Simulation summary

crystal & system & method & remark & TS bond length of the new H-P bond [Å] & TS bond length of the new As-P bond [Å] & saddle-point distance R(As···H) of the bond broken in the reaction [Å] \\
\hline
otherwise uncovered GaP(110) & reaction AsH2* → AsH* + H* (decomposition of an adsorbed fragment; the group's H moves to a surface P atom that is three or more bonds from its site, and its As atom bonds to a surface P atom that is three or more bonds from its site) at two bonded surface atoms (Ga-AsH2 and P-H), 1.25 nm² supercell & r2SCAN+rVV10 & the saddle may be that of another motion & 1.44 & 3.42 & 2.48 \\